Compound; Case; Method; Remark; Mean shift in Ga 2p core-electron binding energy (ΔCEBE) across 7 sites where the atom is gallium, measured from that element's average in the defect-free film [eV]; Minimum Ga 2p core-level shift (CLS) across 7 Ga sites, referenced to the mean Ga binding energy in the defect-free film [eV]; Ga 2p core-level binding energy shift relative to the Ga average in the defect-free film (maximum over 7 sites where the atom is Ga) [eV]; Mean shift in In 3d core-electron binding energy (ΔCEBE) across 19 sites where the atom is indium, measured from that element's average in the defect-free film [eV]; Minimum In 3d core-level shift (CLS) across 19 In sites, referenced to the mean In binding energy in the defect-free film [eV]; In 3d core-level binding energy shift relative to the In average in the defect-free film (maximum over 19 sites where the atom is In) [eV]
amorphous In-Ga-Zn oxide (In:Ga:Zn = 2:1:1); metal atom (of those within 4 Å) whose 1s level changes most at interstitial H (charge +1); HSE06 ΔSCF on r²SCAN geometries; "not checked against measurements; a learned potential made the glass; without the cell's charged background, about 0.2 eV higher per unit of positive charge; some sites include a lasting rearrangement of the glass"; 0.29; -0.04; 0.82; 0.21; -0.20; 0.69